{"compound": "SnC", "space_group": "C2/m", "method": "r2SCAN", "ρ [g/cm³]": 6.463, "⟨d_NN⟩ [angstrom]": 1.856, "unit-cell edge length a [angstrom]": 10.29, "lattice parameter b [angstrom]": 3.500, "unit-cell parameter c [angstrom]": 7.563, "∠(a, c) of the conventional cell [degrees]": 99.52}
{"compound": "ordered TaSe1.5S1.5", "space_group": "Pm", "method": "r2SCAN+D3(BJ)", "ρ [g/cm³]": 7.134, "⟨d_NN⟩ [angstrom]": 2.524, "unit-cell edge length a [angstrom]": 9.679, "lattice parameter b [angstrom]": 3.443, "unit-cell parameter c [angstrom]": 10.14, "∠(a, c) of the conventional cell [degrees]": 106.8}
{"compound": "HfNb3In2", "space_group": "P1", "method": "r2SCAN", "ρ [g/cm³]": 9.661, "⟨d_NN⟩ [angstrom]": 2.859, "unit-cell edge length a [angstrom]": 5.894, "lattice parameter b [angstrom]": 5.898, "unit-cell parameter c [angstrom]": 7.253, "average bond length from Nb to its 10 closest atoms [angstrom]": 2.982}
{"compound": "Sc6SnPbS", "space_group": "P3m1", "method": "r2SCAN", "ρ [g/cm³]": 5.198, "⟨d_NN⟩ [angstrom]": 2.627, "unit-cell edge length a [angstrom]": 6.549, "unit-cell parameter c [angstrom]": 5.399, "average bond length from Sn to its 12 closest atoms [angstrom]": 3.251, "average bond length from Pb to its 12 closest atoms [angstrom]": 3.256}
{"compound": "ordered Al0.75Ga0.25Sb0.5As0.5", "space_group": "Amm2", "method": "HSE06", "ρ [g/cm³]": 4.136, "⟨d_NN⟩ [angstrom]": 2.517, "unit-cell edge length a [angstrom]": 4.194, "lattice parameter b [angstrom]": 10.42, "unit-cell parameter c [angstrom]": 9.997, "average bond length from Al to its 4 closest atoms [angstrom]": 2.562}
{"compound": "CmCd3O4", "space_group": "Pm-3m", "method": "PBEsol", "ρ [g/cm³]": 9.605, "⟨d_NN⟩ [angstrom]": 2.411, "unit-cell edge length a [angstrom]": 4.821, "average interatomic distance d_avg between curium and its 6 closest neighbours [angstrom]": 2.411, "average bond length from Cd to its 6 closest atoms [angstrom]": 2.411}
{"compound": "ordered Sr0.5Ca1.5AuZn3", "space_group": "Pm", "method": "r2SCAN", "ρ [g/cm³]": 6.365, "⟨d_NN⟩ [angstrom]": 2.794, "unit-cell edge length a [angstrom]": 7.435, "lattice parameter b [angstrom]": 4.571, "unit-cell parameter c [angstrom]": 7.631, "∠(a, c) of the conventional cell [degrees]": 90.71}
{"compound": "MgPdAg4Au2", "space_group": "Fmmm", "method": "r2SCAN", "ρ [g/cm³]": 11.68, "average bond length from Au to its 12 closest atoms [angstrom]": 2.907, "average bond length from Ag to its 12 closest atoms [angstrom]": 2.887}
{"compound": "Ba2SrRuSb2O6", "space_group": "P-3m1", "method": "r2SCAN", "ρ [g/cm³]": 6.766, "⟨d_NN⟩ [angstrom]": 2.227, "unit-cell edge length a [angstrom]": 5.753, "unit-cell parameter c [angstrom]": 6.874, "average bond length from Ba to its 6 closest atoms [angstrom]": 2.856, "average bond length from Sr to its 6 closest atoms [angstrom]": 2.685}
{"compound": "Sc2MnCo2Al", "space_group": "C2/m", "method": "PBEsol", "ρ [g/cm³]": 5.645, "⟨d_NN⟩ [angstrom]": 2.559, "unit-cell edge length a [angstrom]": 8.376, "lattice parameter b [angstrom]": 5.028, "unit-cell parameter c [angstrom]": 5.015, "∠(a, c) of the conventional cell [degrees]": 126.2}
{"compound": "Sn2PbTeO4Br2", "space_group": "Amm2", "method": "HSE06", "ρ [g/cm³]": 6.620, "⟨d_NN⟩ [angstrom]": 2.388, "unit-cell edge length a [angstrom]": 5.566, "lattice parameter b [angstrom]": 5.500, "unit-cell parameter c [angstrom]": 13.04, "average bond length from Pb to its 4 closest atoms [angstrom]": 2.501}
{"compound": "LuScMn2Ru2Si4", "space_group": "C222", "method": "r2SCAN", "ρ [g/cm³]": 6.878, "⟨d_NN⟩ [angstrom]": 2.500, "unit-cell edge length a [angstrom]": 5.525, "lattice parameter b [angstrom]": 10.19, "unit-cell parameter c [angstrom]": 5.525, "average bond length from Sc to its 16 closest atoms [angstrom]": 3.107}
{"compound": "NbCoC2", "space_group": "P4/mmm", "method": "r2SCAN", "ρ [g/cm³]": 7.327, "⟨d_NN⟩ [angstrom]": 2.130, "average bond length from Nb to its 6 closest atoms [angstrom]": 2.152, "average bond length from Co to its 6 closest atoms [angstrom]": 2.152}
{"compound": "ordered Ni2Sn0.5Ge0.5S4", "space_group": "F-43m", "method": "r2SCAN", "ρ [g/cm³]": 4.640, "⟨d_NN⟩ [angstrom]": 2.348, "unit-cell edge length a [angstrom]": 9.923, "average bond length from Ge to its 4 closest atoms [angstrom]": 2.379, "average bond length from Sn to its 4 closest atoms [angstrom]": 2.450}
{"compound": "Rh4Cu3Ag2", "space_group": "Imm2", "method": "r2SCAN", "ρ [g/cm³]": 10.88, "⟨d_NN⟩ [angstrom]": 2.602, "unit-cell edge length a [angstrom]": 3.849, "lattice parameter b [angstrom]": 8.119, "unit-cell parameter c [angstrom]": 7.993, "average bond length from Cu to its 12 closest atoms [angstrom]": 2.673}
{"compound": "Ta9V3Nb2", "space_group": "P1", "method": "r2SCAN", "ρ [g/cm³]": 13.66, "⟨d_NN⟩ [angstrom]": 2.751, "unit-cell edge length a [angstrom]": 5.626, "lattice parameter b [angstrom]": 7.238, "unit-cell parameter c [angstrom]": 7.260, "average bond length from Ta to its 8 closest atoms [angstrom]": 2.819}
{"compound": "Ca2IrPtSn4", "space_group": "Amm2", "method": "r2SCAN", "ρ [g/cm³]": 8.664, "⟨d_NN⟩ [angstrom]": 2.824, "unit-cell edge length a [angstrom]": 7.597, "lattice parameter b [angstrom]": 4.360, "unit-cell parameter c [angstrom]": 10.91, "average bond length from Ca to its 13 closest atoms [angstrom]": 3.357}
{"compound": "Sn2GeSi4C3", "space_group": "Cm", "method": "r2SCAN", "ρ [g/cm³]": 4.928, "⟨d_NN⟩ [angstrom]": 2.075, "unit-cell edge length a [angstrom]": 20.04, "lattice parameter b [angstrom]": 3.225, "unit-cell parameter c [angstrom]": 4.905, "∠(a, c) of the conventional cell [degrees]": 102.9}
{"compound": "CsK2HSe2O8", "space_group": "Cm", "method": "HSE06", "ρ [g/cm³]": 3.281, "⟨d_NN⟩ [angstrom]": 1.802, "unit-cell edge length a [angstrom]": 11.04, "lattice parameter b [angstrom]": 6.006, "unit-cell parameter c [angstrom]": 8.507, "∠(a, c) of the conventional cell [degrees]": 116.6}
{"compound": "Cs2SnPbSe6", "space_group": "P1", "method": "r2SCAN", "ρ [g/cm³]": 4.805, "⟨d_NN⟩ [angstrom]": 2.774, "unit-cell edge length a [angstrom]": 7.281, "lattice parameter b [angstrom]": 7.552, "unit-cell parameter c [angstrom]": 8.180, "average bond length from Sn to its 5 closest atoms [angstrom]": 2.646}
{"compound": "ordered PbS0.25Te0.5Se0.25", "space_group": "I4/mmm", "method": "HSE06", "ρ [g/cm³]": 7.894, "⟨d_NN⟩ [angstrom]": 3.048, "unit-cell edge length a [angstrom]": 6.333, "unit-cell parameter c [angstrom]": 25.07, "average bond length from Te to its 6 closest atoms [angstrom]": 3.195, "average bond length from Se to its 6 closest atoms [angstrom]": 3.135}
{"compound": "MnV3Cr3Ru", "space_group": "Pmmm", "method": "PBEsol", "ρ [g/cm³]": 8.094, "⟨d_NN⟩ [angstrom]": 2.446, "unit-cell edge length a [angstrom]": 2.876, "lattice parameter b [angstrom]": 4.081, "unit-cell parameter c [angstrom]": 8.127, "average bond length from V to its 8 closest atoms [angstrom]": 2.500}
{"compound": "InSbNb2O8", "space_group": "C2", "method": "HSE06", "ρ [g/cm³]": 6.298, "⟨d_NN⟩ [angstrom]": 1.961, "unit-cell edge length a [angstrom]": 6.972, "lattice parameter b [angstrom]": 11.09, "unit-cell parameter c [angstrom]": 4.924, "∠(a, c) of the conventional cell [degrees]": 130.3}
{"compound": "SrSiBi2O8", "space_group": "P-3", "method": "PBEsol", "ρ [g/cm³]": 6.674, "⟨d_NN⟩ [angstrom]": 1.934, "unit-cell edge length a [angstrom]": 5.157, "unit-cell parameter c [angstrom]": 7.148, "average bond length from Bi to its 4 closest atoms [angstrom]": 2.030}